Calculated properties

r2SCAN+rVV10 predicts that P21/c ZrO2 (εxx = εyy = +3% referred to the polar phase's (111) plane, this phase's own lowest-energy orientation) has an effective coordination number of Zr of 6.7, a mean Zr bond length of 2.146 Å, an effective coordination number of O of 3.4 and a mean O bond length of 2.143 Å.
r2SCAN+rVV10 predicts that Zr-doped BaTiO3 perovskite (2 Zr replacing Ti per 8 f.u.) (stress-free monoclinic Cm structure, one SQS configuration) (remark: not checked against measurements) has an effective coordination number of Zr of 6, a Δr_max(Zr) from the ideal site of 0.06 Å, a mean titanium–ligand distance of 1.931 Å, a minimum bond length around Ti of 1.827 Å, an effective coordination number of Ti of 4.8 and a Δr_max(Ti) from the ideal site of 0.22 Å.
r2SCAN+rVV10 predicts that monoclinic P21/c ZrO2 with uncompensated V_O on 1.56% of the O sites (in-plane lattice fixed to that of the (001)-oriented polar phase under 0% biaxial strain, own lowest-energy orientation, Zr32O63 supercell) has an effective coordination number of Zr of 6.6, a mean Zr bond length of 2.140 Å, an effective coordination number of O of 3.4 and a mean O bond length of 2.140 Å.
r2SCAN+rVV10 predicts that the perovskite modification of CdZrO3 (space group R3c, zero stress) (remark: not checked against measurements) has an effective coordination number of Zr of 5.9, a Δr_max(Zr) from the ideal site of 0.18 Å and a Δr_max(O) from the ideal site of 0.63 Å.
r2SCAN+rVV10 predicts that polar orthorhombic (Pca21) ZrO2 with N on 6.25% of the anion sites and compensating vacancies on 3.12% of the O sites (stress-free, Zr32O58N4 cell) (remark: the polar phase is strongly distorted; a more distorted form of the stress-free polar phase is lower) has an effective coordination number of Zr of 6.6, a mean Zr bond length of 2.149 Å, an effective coordination number of N of 3.8, a mean N bond length of 2.162 Å, an effective coordination number of O of 3.4 and a mean O bond length of 2.147 Å.
r2SCAN+rVV10 predicts that monoclinic P21/c ZrO2 with uncompensated V_O on 3.12% of the O sites (in-plane lattice fixed to that of the (001)-oriented polar phase under -2% biaxial strain, own lowest-energy orientation, Zr32O62 supercell) has an effective coordination number of Zr of 6.5, a mean Zr bond length of 2.123 Å, an effective coordination number of O of 3.4 and a mean O bond length of 2.122 Å.
r2SCAN+rVV10 gives non-polar orthorhombic (Pbcn) HfO2 with Zr on 75% of the cation sites, with the dopants filling adjacent cation planes in turn, normal to the polar phase's a axis (Zr24Hf8O64 cell at its equilibrium lattice parameters) an effective coordination number of Zr of 5.8, a mean Zr bond length of 2.095 Å, an effective coordination number of Hf of 5.8, a mean Hf bond length of 2.085 Å, an effective coordination number of O of 2.9 and a mean O bond length of 2.092 Å.
r2SCAN+rVV10 gives TiO2:Zr (rutile, 1 Zr_Ti in 8 f.u.) (Cm phase under +2% (110) epitaxial strain) (remark: not checked against measurements; for one orientation of the dopants; its symmetry isn't settled) an effective coordination number of Zr of 6, a Δr_max(Zr) from the ideal site of 0.00 Å and a Δr_max(O) from the ideal site of 0.13 Å.
r2SCAN+rVV10 gives Zr-doped SrTiO3 perovskite (1 Zr replacing Ti per 4 f.u.) (fully relaxed, space group P1) (remark: not checked against measurements; its symmetry isn't settled) an effective coordination number of Zr of 6, a Δr_max(Zr) from the ideal site of 0.03 Å, a mean titanium–ligand distance of 1.949 Å, a minimum bond length around Ti of 1.852 Å, an effective coordination number of Ti of 5.7 and a Δr_max(Ti) from the ideal site of 0.13 Å.
r2SCAN+rVV10 predicts that rutile TiO2 with 1 Zr for Ti in 8 formula units ((101) film clamped to the lattice of SnO2, space group P1) (remark: not checked against measurements; for one orientation of the dopants) has an effective coordination number of Zr of 6, a Δr_max(Zr) from the ideal site of 0.04 Å and a Δr_max(O) from the ideal site of 0.16 Å.
r2SCAN+rVV10 gives N-doped tetragonal (P42/nmc) ZrO2 with N on 3.12% of anion sites and charge-compensating O vacancies on 1.56% of O sites (Zr32O61N2 cell at its equilibrium lattice parameters) an effective coordination number of Zr of 6.7, a mean Zr bond length of 2.160 Å, an effective coordination number of O of 3.4, a mean O bond length of 2.159 Å, an effective coordination number of N of 3.8 and a mean N bond length of 2.165 Å.
r2SCAN+rVV10 gives Zr-doped SrTiO3 perovskite (3 Zr replacing Ti per 8 f.u.) (one SQS supercell relaxed to zero stress, P1 symmetry) (remark: not checked against measurements) an effective coordination number of Zr of 6, a Δr_max(Zr) from the ideal site of 0.04 Å, a mean titanium–ligand distance of 1.952 Å, a minimum bond length around Ti of 1.863 Å, an effective coordination number of Ti of 5.6 and a Δr_max(Ti) from the ideal site of 0.15 Å.
r2SCAN+rVV10 predicts that the perovskite modification of CaZrO3 ((111) epitaxial film at a biaxial misfit strain of -2%, P21/c phase) (remark: not checked against measurements) has an effective coordination number of Zr of 6, a Δr_max(Zr) from the ideal site of 0.00 Å and a Δr_max(O) from the ideal site of 0.67 Å.
r2SCAN+rVV10 predicts that the perovskite modification of BaZrO3 ((111) epitaxial film at a biaxial misfit strain of 0%, C2/m phase) (remark: not checked against measurements; its symmetry isn't settled) has an effective coordination number of Zr of 6, a Δr_max(Zr) from the ideal site of 0.00 Å and a Δr_max(O) from the ideal site of 0.10 Å.
r2SCAN+rVV10 gives monoclinic (P21/c) ZrO2 with N on 3.12% of the anion sites and compensating vacancies on 1.56% of the O sites (clamped to the polar phase's (111) plane at +2% biaxial strain, in its own lowest orientation, Zr32O61N2 cell) an effective coordination number of Zr of 6.6, a mean Zr bond length of 2.139 Å, an effective coordination number of N of 3.8, a mean N bond length of 2.127 Å, an effective coordination number of O of 3.4 and a mean O bond length of 2.137 Å.
r2SCAN+rVV10 gives anatase TiO2 with 2 Zr for Ti in 8 formula units (one quasi-random cell, stress-free, space group P-1) (remark: not checked against measurements) an effective coordination number of Zr of 5.9, a Δr_max(Zr) from the ideal site of 0.07 Å and a Δr_max(O) from the ideal site of 0.16 Å.
r2SCAN+rVV10 predicts that the Ruddlesden–Popper (RP) compound Ba3Zr2O7 ((001) epitaxial film at a biaxial misfit strain of 0%, I4/mmm phase) (remark: not checked against measurements; functionals give different space groups) has an effective coordination number of Zr of 6, a Δr_max(Zr) from the ideal site of 0.04 Å and a Δr_max(O) from the ideal site of 0.05 Å.
r2SCAN+rVV10 gives perovskite SrZrO3 ((110) film at 0% biaxial strain, space group P-1) (remark: not checked against measurements) an effective coordination number of Zr of 6, a Δr_max(Zr) from the ideal site of 0.00 Å and a Δr_max(O) from the ideal site of 0.45 Å.